Simulation summary

compound	space group	method	result
Ga1 Ge1 Ru2	P4/mmm, #123	DFT (r2SCAN)	electron occupation of the 4d subshell per ruthenium atom 7.5; centroid of the occupied Ru 4d PDOS (E<sub>F</sub> = 0) -2.29 eV; electron occupation of the 4s subshell per gallium atom 1.0; centroid of the occupied Ga 4s PDOS (E<sub>F</sub> = 0) -7.61 eV; electron occupation of the 4p subshell per gallium atom 2.0; centroid of the occupied Ga 4p PDOS (E<sub>F</sub> = 0) -4.26 eV
C3 Sc2 Ta4 Zn3	C2/c, #15	DFT (r2SCAN)	electron occupation of the 2p subshell per carbon atom 3.3; centroid of the occupied C 2p PDOS (E<sub>F</sub> = 0) -4.23 eV